First-principles data

Task: estimate the r2SCAN+rVV10 result for a surface Ru atom (bonded to 6 Al and 4 Ru, and to C and O of the adsorbate; 0.2 Å above the adsorbate-free surface's top heavy atom) beside intact adsorbed CO2 on clean (110)-oriented RuAl surface (adsorbate coverage of 1.00 per nm²).
Answer: shortest bond length Ru-Al 2.61 Å, longest bond length Ru-Al 2.73 Å, shortest bond length Ru-Ru 2.97 Å, longest bond length Ru-Ru 3.10 Å, bond length Ru-C (to the adsorbate) 2.03 Å and bond length Ru-O (to the adsorbate) 2.30 Å